We ran r²SCAN on lithium orthoantimonate (I4/mmm, tetragonal) and found that its bulk modulus B$_0$ is 98 GPa.
When Cr3Si-type Mo$_3$Al is calculated with GGA-PBE, the bulk modulus B$_0$ is 223 GPa.
When WReO$_5$(OH) (Pm, monoclinic) is calculated with r²SCAN, the bulk modulus B$_0$ is 135 GPa.
When OsRhAl$_2$ (I4/mmm, tetragonal) is calculated with r²SCAN, the bulk modulus B$_0$ is 235 GPa.
We ran r²SCAN on TaV$_2$B$_2$ (Pmc2$_1$, orthorhombic) and found that its bulk modulus B$_0$ is 270 GPa.
We ran r2SCAN+rVV10 on AlSiTe$_3$ (P-31m, trigonal) and found that its bulk modulus B$_0$ is 30 GPa.
We ran r²SCAN on CrRu$_3$Si$_3$Te (R3, rhombohedral) and found that its bulk modulus B$_0$ is 104 GPa.
When TbBe$_2$H$_2$ (P-3m1, trigonal) is calculated with GGA-PBE, the bulk modulus B$_0$ is 83 GPa.
We ran r²SCAN on ScPd$_2$Au (Pmmn, orthorhombic) and found that its bulk modulus B$_0$ is 152 GPa.
When Tl2HgSnTe4 (No. 21) is calculated with r2SCAN+rVV10, the bulk modulus B$_0$ is 31 GPa.
When ScBeSiP (P4/nmm, tetragonal) is calculated with r²SCAN, the bulk modulus B$_0$ is 97 GPa.
When AlB2-type BaGa2 (P6/mmm) is calculated with r²SCAN, the bulk modulus B$_0$ is 41 GPa.
We ran r²SCAN on LaAgAu (C2/m, monoclinic) and found that its bulk modulus B$_0$ is 73 GPa.
We ran r²SCAN on RhPd3Zn4 (Im-3m) and found that its bulk modulus B$_0$ is 171 GPa.
When Nb$_2$Be$_2$Zn (P4/mbm, tetragonal) is calculated with r²SCAN, the bulk modulus B$_0$ is 163 GPa.
We ran r²SCAN on VNiSi (Pnma, orthorhombic) (treated as non-magnetic) and found that its bulk modulus B$_0$ is 214 GPa.